According to PET-OMAD-S+D3(BJ) (machine-learned potential), Bi₄Sb₂Se₉ (Cm) has an E_form of -0.34 eV atom⁻¹.